Re3Co intermetallic, (10-10) slab, around 9 Å in thickness
functional: WC
density of states within about 0.2 eV of the Fermi energy: 0.855 states/eV per atom

(11-20)-oriented C1 Mo1 N1 Ta1 surface (P3m1), thickness t = 4.4 Å
functional: GGA-PBE
density of states within about 0.2 eV of the Fermi energy: 0.421 states/eV per atom

Zr3Ga2 (P4/mbm)
functional: GGA-PBE
density of states within about 0.2 eV of the Fermi energy: 1.077 states/eV per atom

Mg5Au (R32), (10-10) surface, 9.3 Å film
functional: DFT-LDA
remark: doubtful
density of states within about 0.2 eV of the Fermi energy: 0.394 states/eV per atom

VReSi4 (vanadium rhenium silicide) (C2/m), (100) facet, thickness t = 15.3 Å
functional: r²SCAN
density of states within about 0.2 eV of the Fermi energy: 0.342 states/eV per atom

ordered Zr0.5Ti0.5C (R-3m)
functional: r²SCAN
density of states within about 0.2 eV of the Fermi energy: 0.134 states/eV per atom

SrZrTe6 (strontium zirconium telluride) (Amm2), freestanding sheet, 1-layer slab
functional: GGA-PBE
density of states within about 0.2 eV of the Fermi energy: 0.340 states/eV per atom

Co2B (cobalt boride) (I4/mcm), (101) facet, thickness t = 8.1 Å
functional: revPBE
density of states within about 0.2 eV of the Fermi energy: 1.169 states/eV per atom
spin polarization near E_F: -57.87 %
largest atomic spin magnetic moment: 1.322 μ_B

NbO2 (P63/mmc), sheet, 3 layers
functional: DFT-LDA
density of states within about 0.2 eV of the Fermi energy: 0.724 states/eV per atom

MoReS4 (Pmma), sheet, 2 layers
functional: vdW-DF2
density of states within about 0.2 eV of the Fermi energy: 0.511 states/eV per atom

Heusler Ni2MnSn
functional: GGA-PBEsol
density of states within about 0.2 eV of the Fermi energy: 0.652 states/eV per atom
mean carrier speed at the Fermi energy: 4.387 10⁵ m/s
spin polarization near E_F: -27.68 %
largest atomic spin magnetic moment: 3.464 μ_B

Ni3Sn4 intermetallic (C2/m), (001) facet, thickness t = 10.2 Å
functional: GGA-PBE
density of states within about 0.2 eV of the Fermi energy: 0.598 states/eV per atom

TiSe (titanium selenide) (Pnma), (001) facet, thickness t = 9.4 Å
functional: DFT-LDA
density of states within about 0.2 eV of the Fermi energy: 1.181 states/eV per atom

PtAu2Cu9 (P-3m1), (0001) surface, 12.8 Å film
functional: GGA-PBEsol
remark: doubtful
density of states within about 0.2 eV of the Fermi energy: 0.283 states/eV per atom

(010)-oriented Ge1 Si1 W1 surface (Cmmm), thickness t = 12.1 Å
functional: r²SCAN
density of states within about 0.2 eV of the Fermi energy: 0.394 states/eV per atom

AgPb intermetallic, (110) slab, around 13 Å in thickness
functional: BLYP
density of states within about 0.2 eV of the Fermi energy: 0.424 states/eV per atom

AuCuSn2 intermetallic (P-3m1), (10-10) facet, thickness t = 11.2 Å
functional: GGA-PBE
density of states within about 0.2 eV of the Fermi energy: 0.468 states/eV per atom

(001)-oriented delta-HfN surface, thickness t = 13.6 Å
functional: r²SCAN
density of states within about 0.2 eV of the Fermi energy: 0.268 states/eV per atom

(111)-oriented fcc Al surface, thickness t = 11.7 Å
functional: GGA-PBEsol
density of states within about 0.2 eV of the Fermi energy: 0.477 states/eV per atom

ordered In0.5Ga0.5 (Pm-3m)
functional: LDA (VWN)
density of states within about 0.2 eV of the Fermi energy: 0.406 states/eV per atom
mean carrier speed at the Fermi energy: 14.31 10⁵ m/s

Ni3Te2 (nickel telluride) (P2_1/m), (001) facet, thickness t = 15.2 Å
functional: r²SCAN
density of states within about 0.2 eV of the Fermi energy: 0.755 states/eV per atom

(110)-oriented ordered Zr0.5Ti0.5N surface (P4/mmm), thickness t = 4.4 Å
functional: GGA-PBEsol
density of states within about 0.2 eV of the Fermi energy: 0.528 states/eV per atom

HfTiNbN3 (hafnium titanium niobium nitride) (Imm2), (010) facet, thickness t = 6.5 Å
functional: GGA-PBEsol
density of states within about 0.2 eV of the Fermi energy: 0.351 states/eV per atom

HfSnSe4 (hafnium tin selenide) (P2/m), freestanding sheet, 1-layer slab
functional: r2SCAN+rVV10
density of states within about 0.2 eV of the Fermi energy: 0.150 states/eV per atom

V2MnFe intermetallic (P4/mmm)
functional: DFT-LDA
density of states within about 0.2 eV of the Fermi energy: 1.051 states/eV per atom
mean carrier speed at the Fermi energy: 2.354 10⁵ m/s
spin polarization near E_F: 33.08 %
largest atomic spin magnetic moment: 0.476 μ_B

CuZn intermetallic, (110) slab, approximately 8 Å thick, with Ag on the outermost Cu sites
functional: rSCAN
density of states within about 0.2 eV of the Fermi energy: 0.362 states/eV per atom

Mo2Cr intermetallic (I4/mmm), (110) facet, thickness t = 10.9 Å
functional: GGA-PBE
remark: doubtful
density of states within about 0.2 eV of the Fermi energy: 0.895 states/eV per atom

Ag, (10-10) film, about 7 Å thick, with Au for the outermost Ag
functional: GGA-PBEsol
remark: doubtful
density of states within about 0.2 eV of the Fermi energy: 0.264 states/eV per atom

TiPdAlAs (titanium palladium aluminum arsenide) (Pmn2_1)
functional: GGA-PBE
density of states within about 0.2 eV of the Fermi energy: 0.629 states/eV per atom

(10-10)-oriented As2 Hf3 S3 surface (P-62m), thickness t = 12.4 Å
functional: PW91
remark: doubtful
density of states within about 0.2 eV of the Fermi energy: 0.123 states/eV per atom

orthorhombic WTe2, freestanding sheet, layer count 3
functional: r2SCAN+rVV10
density of states within about 0.2 eV of the Fermi energy: 0.145 states/eV per atom

(001)-oriented monoclinic Cr3Se4 surface (C2/m), thickness t = 11.4 Å
functional: GGA-PBEsol
density of states within about 0.2 eV of the Fermi energy: 0.402 states/eV per atom
spin polarization near E_F: 94.89 %
largest atomic spin magnetic moment: 3.617 μ_B